Calculated properties

Ag diffusion along the Σ11 (113)[1-10] symmetric tilt grain boundary in fcc Rh
functional: r²SCAN
remark: this method missed its lab check
Q = E_f + Em along [1-10] (E_f = 0 if no defect must form): 2.51 eV
Q = E_f + Em along [33-2] (E_f = 0 if no defect must form): 3.29 eV
activation energy in the easiest direction minus the bulk value: -0.95 eV
Qgb,min − Q_bulk + E_seg: -1.31 eV

Ti diffusion along the coincidence interface of Ir(111) with N-terminated TiN(111), matched at 16:13 surface cells, rotated by 13.9°, TiN strained by 0.8% and 0.8%
functional: GGA-PBEsol
remark: the same calculation in r2SCAN missed its lab check; an idealized interface
Q = E_f + Em along [-101] (E_f = 0 if no defect must form): 2.50 eV
Q = E_f + Em along [1-21] (E_f = 0 if no defect must form): 2.50 eV
activation energy in the easiest direction minus the bulk value: -2.30 eV
Qgb,min − Q_bulk + E_seg: -4.14 eV

Ti diffusion in bulk Ru
functional: RPBE+D4
remark: the same calculation in r2SCAN missed its lab check
diffusion activation energy Q, including any defect formation: 5.43 eV

Th diffusion along the Σ9 (114)[1-10] symmetric tilt grain boundary in fcc Ir
functional: RPBE
remark: the same calculation in r2SCAN missed its lab check
Q = E_f + Em along [1-10] (E_f = 0 if no defect must form): 1.90 eV
Q = E_f + Em along [22-1] (E_f = 0 if no defect must form): 4.54 eV
activation energy in the easiest direction minus the bulk value: -0.96 eV
Qgb,min − Q_bulk + E_seg: -4.20 eV

intragranular diffusion of Al in bulk Mo
functional: RPBE
remark: the same calculation in r2SCAN missed its lab check
diffusion activation energy Q, including any defect formation: 3.99 eV

in-plane Pd diffusion at the Cu(111)/TiN(111) coincidence interface (Ti-terminated TiN), 4:3 lattice match, 30° rotation, strains of -2.4% and -2.4% in TiN
functional: RPBE
remark: the same calculation in r2SCAN missed its lab check; an idealized interface
Q = E_f + Em along [-101] (E_f = 0 if no defect must form): 1.41 eV
Q = E_f + Em along [1-21] (E_f = 0 if no defect must form): 1.41 eV

C diffusion along the Σ19 (331)[1-10] symmetric tilt grain boundary in fcc Cu
functional: GGA-PBEsol
remark: the same calculation in r2SCAN missed its lab check
Q = E_f + Em along [1-10] (E_f = 0 if no defect must form): 0.41 eV
Q = E_f + Em along [11-6] (E_f = 0 if no defect must form): 1.59 eV
activation energy in the easiest direction minus the bulk value: -0.79 eV
Qgb,min − Q_bulk + E_seg: -1.77 eV

Si diffusion along the bcc-W Σ13 (510)[001] symmetrical tilt grain boundary
functional: r²SCAN
remark: this method missed its lab check
Q = E_f + Em along [001] (E_f = 0 if no defect must form): 3.67 eV

Al diffusion along the coincidence interface of Rh(111) with O-terminated α-quartz SiO2(0001), matched at 13:4 surface cells, rotated by 13.9°, SiO2 strained by -1.5% and -1.5%
functional: r²SCAN
remark: this method missed its lab check; an idealized interface; metastable, as the host can rebuild around the defect
Q = E_f + Em along [-101] (E_f = 0 if no defect must form): 2.31 eV
Q = E_f + Em along [1-21] (E_f = 0 if no defect must form): 2.31 eV
activation energy in the easiest direction minus the bulk value: -1.15 eV
Qgb,min − Q_bulk + E_seg: -3.67 eV

S diffusion along the coincidence interface of Rh(111) with Al-terminated α-Al2O3(0001), matched at 3:1 surface cells, rotated by 30°, Al2O3 strained by -2.2% and -2.2%
functional: r²SCAN
remark: this method missed its lab check; an idealized interface; the cell's two interfaces act on each other across the thin layer
Q = E_f + Em along [-101] (E_f = 0 if no defect must form): 1.59 eV
Q = E_f + Em along [1-21] (E_f = 0 if no defect must form): 1.59 eV
activation energy in the easiest direction minus the bulk value: -0.58 eV
Qgb,min − Q_bulk + E_seg: -1.73 eV

oxygen diffusion along the CSL heterointerface of Cu(111) and β-phase Si3N4(0001), 9:1 lattice match, 0° rotation, strains of -0.3% and -0.3% in Si3N4
functional: r²SCAN
remark: this method missed its lab check; an idealized interface
Q = E_f + Em along [-101] (E_f = 0 if no defect must form): 2.97 eV
Q = E_f + Em along [1-21] (E_f = 0 if no defect must form): 2.97 eV
activation energy in the easiest direction minus the bulk value: 2.37 eV
Qgb,min − Q_bulk + E_seg: -0.57 eV